Computed values

Task: estimate the r2SCAN with half a core hole result for a hydroxyl's O at interstitial H (charge +1) in amorphous InGaZnO4 of low density (5.53 g/cm³) (remark: such values missed their lab check; a learned potential made the glass; some sites aren't minima in HSE06; some sites include a lasting rearrangement of the glass).
Answer: O K-edge absorption centroid (528–548 eV, 1 eV broadening, calibrated to the measured ZnO peak, maximum over 37 sites) 540.59 eV, O K-edge centroid scatter (1σ, 37 sites) 0.23 eV, centroid of the O K-edge X-ray absorption spectrum from 528 to 548 eV, broadened by 1 eV, aligned to the experimental peak of ZnO and averaged over the 7 O sites coordinated by 1 Ga and 2 Zn 540.20 eV, O K-edge NEXAFS centroid position (528 to 548 eV, broadened by 1 eV, energy axis calibrated on the experimental ZnO peak, mean of the 6 absorbing sites with a first coordination shell of 2 In) 539.91 eV, centroid of the O K-edge X-ray absorption spectrum from 528 to 548 eV, broadened by 1 eV, aligned to the experimental peak of ZnO and averaged over the 5 O sites coordinated by 2 In and 1 Zn 539.96 eV and O K-edge NEXAFS centroid position (528 to 548 eV, broadened by 1 eV, energy axis calibrated on the experimental ZnO peak, mean of the 3 absorbing sites with a first coordination shell of 3 In) 540.03 eV